Calculated properties

HSE06 ΔSCF on r2SCAN+rVV10 geometries predicts that a surface O atom (bonded to 2 Si, and to Al of the adsorbate; 2.3 Å below the adsorbate-free surface's top heavy atom) beside intact adsorbed AlMe2(OiPr) on a-SiO2 (4.1 Si-CH3/nm²) (surface coverage 0.69 nm⁻²) (remark: its lab check passed, but had no case like this; one small patch, and a learned potential made the glass) has a core-level O 1s binding energy (from the vacuum level of the adsorbate-free surface, calibrated to one measured line) of 537.24 eV and a core-level O 1s binding-energy shift (relative to the substrate's own line) of -0.04 eV.
PBEsol ΔSCF on r2SCAN+rVV10 geometries gives an O atom (in C2H6HfO2; bonded to C and Hf) of the adsorbed product of the step O-H* + O-Hf(OMe)3* → (O)2Hf(OMe)2* + MeOH (earlier: Hf(OMe)4 monomer binds at O-H and loses OMe as MeOH) on hydroxylated monoclinic HfO2(-111), with 2.3 terminal OH and 2.3 bridging OH per nm² (coverage 0.76 per nm²) (remark: its lab check passed, but had no case like this; the product may have lower forms) a core-level O 1s binding energy (from the vacuum level of the adsorbate-free surface, calibrated to one measured line) of 536.76 eV and a core-level O 1s binding-energy shift (relative to the substrate's own line) of 1.41 eV.